Calculated properties

Within DFT (r2SCAN), ZrMn4Si2 (P42/mnm) is found to have a mean atoms-in-molecules (AIM) basin volume for Zr of 14.4 Å^3, a mean atoms-in-molecules (AIM) basin volume for Mn of 12.4 Å^3 and a mean atoms-in-molecules (AIM) basin volume for Si of 17.6 Å^3. Experiment gives TiN (Fm-3m) a shear modulus of 173 GPa (Brillouin scattering), a Young's modulus of 340 GPa, a Poisson's ratio of 0.25, a density of 5.4 g/cm³ (cubic, 293 K) and a bulk modulus of 292 GPa. delta-TiN was studied in DFT (r2SCAN), where its G-modulus equals 202 GPa, its modulus of elasticity equals 495 GPa, its Poisson's ratio (μ) equals 0.22, its volumetric mass density equals 5.42 g/cm³, its inverse volume compressibility equals 298 GPa and its universal anisotropy index (5G_V/G_R + K_V/K_R − 6) equals 0.11.